Calculated properties

CaLa₂O₄ [Fd-3m] | MACE-MPA-0+D3(BJ) (machine-learned potential) | Voigt–Reuss–Hill shear modulus 38.41 GPa | isotropic Young's modulus in the Voigt–Reuss–Hill (VRH) scheme 100.9 GPa | C11 132.5 GPa | C12 68.83 GPa | C44 43.53 GPa | Poisson's ratio from the Hill-averaged bulk and shear moduli 0.313
Sc₃Sn [Pm-3m] | SevenNet-0 (machine-learned potential) | polycrystalline longitudinal sound velocity 4.339 km s⁻¹ | polycrystalline transverse sound velocity 1.669 km s⁻¹ | elastic-constant Debye temperature TD 198.0 K
Ga₅AlN₂As₄ [Cm], +3% [001] uniaxial strain | DFT-r2SCAN | longest As–neighbour distance in the first coordination sphere 2.592 Å | average transverse strain -0.804 %
MnCrF₆ [R-3], using the CdCrF₆ cell parameters | DFT-r2SCAN | ⟨dNN⟩ 1.928 Å | average of the 6 shortest interatomic distances from the Mn site 1.950 Å
niobium trisulfide [Cmcm] | DFT-r2SCAN | electronic density of states near the Fermi level (within about 0.2 eV) 0.247 states/eV per atom
BaMgZnBi2 [Cmc21] | DFT-PBEsol | electronic density of states near the Fermi level (within about 0.2 eV) 0.113 states/eV per atom
Sr₂LuInTe₄ [P2/m] | DFT-PBEsol | mean atomic volume 33.2 Å³ per atom
ordered In₀.₆Al₀.₄N [C2/m] | PBEsol+D3(BJ) (remark: doubtful: it includes the strain energy of another functional's geometry) | ΔEf -0.62 eV/atom
V₂MoNi [P4/mmm], pressurized to 6 GPa | HSE12s | theoretical energy band gap 0.00 eV
Cu₄Ag₃Sn₃ [P3m1] | DFT-PBEsol | mean atomic volume 18.3 Å³ per atom
CaPS₃ [R-3], +4.5% [1-100] uniaxial strain | PET-OMat-S+D3(BJ) (machine-learned potential) | energy difference ΔE with respect to the unstrained lattice 7.598 meV atom⁻¹ | σ_uniaxial (tensile > 0) 2.411 GPa
Ta₂Nb₂VN₅ [P-6m2] | LAK | electronic density of states near the Fermi level (within about 0.2 eV) 0.042 states/eV per atom